Computed values

Sc3Rh2Ge3 (Cmcm)
functional: r2SCAN, with independent particles
film k at 365 nm: 2.38
film n at 365 nm: 2.76

CuGa2AsS2 (I-4m2), (001) surface
functional: DFT (r2SCAN)
remark: may be polar
surface energy σ: 1.28 J/m²

(013) Zr6ON2 surface (Pnnm)
functional: DFT (r2SCAN)
surface energy σ: 2.45 J/m²

(111) ordered Au2Se2.5S0.5 surface (Pmmn)
functional: DFT (r2SCAN)
remark: perhaps lowered by a distortion
surface energy σ: 0.07 J/m²

(150) ScGe2 surface (Cmcm)
functional: DFT (r2SCAN)
surface energy σ: 1.11 J/m²

ZrNbPt6 (P4/mmm)
functional: DFT (r2SCAN)
volume: 16.0 A^3/atom

Sm2PbTe (I41/amd)
functional: r2SCAN+rVV10
volume: 31.4 A^3/atom

Sr5V3O12F (P63/m), (0001) surface
functional: DFT (r2SCAN)
ionisation energy: 5.99 eV